First-principles data

Q: What does r²SCAN give for an added sulfur atom in amorphous Ti37Al27C36 (in one cell, at the highest saddle of the easiest endless path, with nearby atoms Al 2.23, Al 2.33, Al 2.36, Ti 2.39, Ti 2.66 Å away) (remark: a learned potential made the glass)?
A: The approximate partial volume of S is 15.2 Å3 and the maximum atomic displacement in the host (occurring for Al) is 0.65 Å.